{"formula": "N occupying the oxygen site in a-InGaZnO4", "case": "charge -1, as a nitride ion, with N bonded to Ga at 1.94 Å, Zn at 2.00 Å, In at 2.23 Å, In at 2.46 Å", "xc": "DFT-r2SCAN", "remark": "a learned potential made the glass", "largest harmonic vibrational wavenumber with only the defect atoms free to move [cm-1]": 573, "Bader effective charge of that N [e]": -1.61}
{"formula": "fluorine substituting for oxygen in amorphous indium gallium zinc oxide (In:Ga:Zn = 3:1:2)", "case": "+1 charge state, F as fluoride coordinated to three In atoms at 2.17, 2.32 and 2.34 Å", "xc": "DFT-r2SCAN", "remark": "a learned potential made the glass", "largest harmonic vibrational wavenumber with only the defect atoms free to move [cm-1]": 372, "Bader effective charge of that F [e]": -0.80}
{"formula": "F on O's site in amorphous In-Ga-Zn oxide (In:Ga:Zn = 5:1:3)", "case": "charge -1, as a fluoride ion, with two electrons trapped near it, with F bonded to Zn at 2.01 Å, Zn at 2.02 Å, In at 2.27 Å", "xc": "DFT-r2SCAN", "remark": "a learned potential made the glass; in a larger cell the conduction band may take its electrons", "largest harmonic vibrational wavenumber with only the defect atoms free to move [cm-1]": 417, "Bader effective charge of that F [e]": -0.81}
{"formula": "one F atom replacing one O atom in amorphous In-Ga oxide (In:Ga atomic ratio 1:5)", "case": "charge -1, as a fluoride ion, with two electrons trapped near it, with F bonded to Ga at 1.85 Å, Ga at 2.03 Å", "xc": "DFT-r2SCAN", "remark": "a learned potential made the glass", "largest harmonic vibrational wavenumber with only the defect atoms free to move [cm-1]": 458, "Bader effective charge of that F [e]": -0.79}
{"formula": "O interstitial in amorphous In-Ga-Zn-O (In:Ga:Zn = 2:1:1)", "case": "charge -2, as an oxide ion, with O bonded to In at 2.14 Å, In at 2.19 Å, In at 2.46 Å", "xc": "DFT-r2SCAN", "remark": "a learned potential made the glass", "largest harmonic vibrational wavenumber with only the defect atoms free to move [cm-1]": 462, "Bader effective charge of that O [e]": -1.31}
{"formula": "one Cl atom replacing one O atom in amorphous In-Ga oxide (In:Ga atomic ratio 1:1)", "case": "charge +1, as a chloride ion, with Cl bonded to In at 2.53 Å, In at 2.56 Å, In at 2.59 Å", "xc": "DFT-r2SCAN", "remark": "a learned potential made the glass", "largest harmonic vibrational wavenumber with only the defect atoms free to move [cm-1]": 290, "Bader effective charge of that Cl [e]": -0.65}
{"formula": "nitrogen substituting for oxygen in amorphous indium gallium zinc oxide (In:Ga:Zn = 4:2:3)", "case": "q = -1, nitride configuration, d(N–Zn) = 1.90 Å, d(N–In) = 2.07, 2.17, 2.43 Å", "xc": "DFT-r2SCAN", "remark": "a learned potential made the glass", "largest harmonic vibrational wavenumber with only the defect atoms free to move [cm-1]": 620, "Bader effective charge of that N [e]": -1.51}
{"formula": "one added water molecule (whole or as two hydroxyls) in amorphous Ga-Zn oxide (Ga:Zn = 1:5)", "case": "charge 0, as two hydroxyls, with O bonded to Zn at 1.95 Å, Zn at 1.96 Å, and O bonded to Zn at 2.02 Å, Ga at 2.05 Å, Zn at 2.06 Å", "xc": "DFT-r2SCAN", "remark": "a learned potential made the glass", "largest harmonic vibrational wavenumber with only the defect atoms free to move [cm-1]": 3280, "average Bader charge of those O atoms [e]": -1.30}